- GeTe2F12 in Pnnm: DFT (r2SCAN) average Bader charge of Ge 2.82 e, average Bader charge of Te 2.82 e, average Bader charge of F -0.70 e
- C30H18F12N6P2RhS6 in C2/m: r2SCAN+rVV10 average Bader charge of Rh 1.05 e, average Bader charge of C 0.16 e, average Bader charge of P 4.00 e, average Bader charge of N -1.26 e, average Bader charge of H 0.12 e, average Bader charge of S 0.26 e
- niobium manganese boride NbMnB in Pmma: DFT (r2SCAN) average Bader charge of Nb 1.18 e, average Bader charge of Mn 0.04 e, average Bader charge of B -1.22 e
- rhodium iridium silicide RhIr3Si4 in Pm: DFT (r2SCAN) average Bader charge of Rh -0.78 e, average Bader charge of Ir -1.30 e, average Bader charge of Si 1.17 e
- Ca6ZrO8 in Fm-3m: DFT (r2SCAN) average Bader charge of Ca 1.55 e, average Bader charge of Zr 2.56 e, average Bader charge of O -1.48 e
- C22H34N2Ni2O20 in P-1: r2SCAN+rVV10 average Bader charge of N -1.14 e, average Bader charge of H 0.40 e, average Bader charge of Ni 1.36 e, average Bader charge of C 0.51 e, average Bader charge of O -1.26 e
- beta-MoHg2O4 in P21/c: r2SCAN+rVV10 average Bader charge of Hg 0.68 e, average Bader charge of Mo 2.70 e, average Bader charge of O -1.01 e
- Sc2NbZn6 in P6/mmm: DFT (r2SCAN) average Bader charge of Sc 1.50 e, average Bader charge of Nb 0.84 e, average Bader charge of Zn -0.64 e
- YSc2In9 in P4/mmm: DFT (r2SCAN) average Bader charge of Y 1.46 e, average Bader charge of Sc 1.38 e, average Bader charge of In -0.47 e
- ScZrAs2 in R-3m: DFT (r2SCAN) average Bader charge of Sc 1.64 e, average Bader charge of Zr 1.73 e, average Bader charge of As -1.68 e
- intermetallic SrAg2Al10 in Fmmm: DFT (r2SCAN) average Bader charge of Sr 1.29 e, average Bader charge of Ag -1.19 e, average Bader charge of Al 0.11 e
- Chevrel-phase Mo6PuSe8: DFT (r2SCAN) average Bader charge of Pu 1.75 e, average Bader charge of Mo 0.82 e, average Bader charge of Se -0.83 e
- C14H13N5O5S in P-1: r2SCAN+rVV10 average Bader charge of C 0.55 e, average Bader charge of H 0.17 e, average Bader charge of O -1.28 e, average Bader charge of N -1.33 e, average Bader charge of S 3.14 e
- barium gold telluride Ba4AuTe3 in Pmmm: r2SCAN+rVV10 average Bader charge of Ba 1.37 e, average Bader charge of Au -1.24 e, average Bader charge of Te -1.42 e
- AlLaTeO6 in P-31c: DFT (r2SCAN) average Bader charge of La 2.32 e, average Bader charge of Al 2.59 e, average Bader charge of Te 3.45 e, average Bader charge of O -1.39 e
- calcium hafnium nitride CaHf4N5 in R-3m: DFT (r2SCAN) average Bader charge of Ca 1.39 e, average Bader charge of Hf 2.12 e, average Bader charge of N -1.97 e
- strontium lanthanum ruthenium oxide SrLaRu2O6 in Pmn21: DFT (r2SCAN) average Bader charge of Sr 1.62 e, average Bader charge of La 2.15 e, average Bader charge of Ru 1.66 e, average Bader charge of O -1.18 e
- ScHfAs2 in I41/amd: DFT (r2SCAN) average Bader charge of Sc 1.63 e, average Bader charge of Hf 1.79 e, average Bader charge of As -1.71 e
- MgIr4B4 in P42/nmc: DFT (r2SCAN) average Bader charge of Mg 1.70 e, average Bader charge of Ir -0.56 e, average Bader charge of B 0.14 e
- ZnLiPS4 in I-4: DFT (r2SCAN) average Bader charge of Li 0.89 e, average Bader charge of Zn 0.98 e, average Bader charge of P 1.58 e, average Bader charge of S -0.86 e
- SeI2Cl in P1: r2SCAN+rVV10 average Bader charge of Se 0.26 e, average Bader charge of I 0.08 e, average Bader charge of Cl -0.43 e
- intermetallic HfCrFeAl in F-43m: DFT (r2SCAN) average Bader charge of Hf 1.14 e, average Bader charge of Cr -0.38 e, average Bader charge of Fe -1.42 e, average Bader charge of Al 0.66 e
- thallium yttrium actinium sulfide Tl2YAcS4 in P2/m: r2SCAN+rVV10 average Bader charge of Tl 0.60 e, average Bader charge of Y 2.03 e, average Bader charge of Ac 2.04 e, average Bader charge of S -1.32 e
- cubic perovskite BaLiF3: DFT (r2SCAN) average Bader charge of Li 0.91 e, average Bader charge of Ba 1.71 e, average Bader charge of F -0.87 e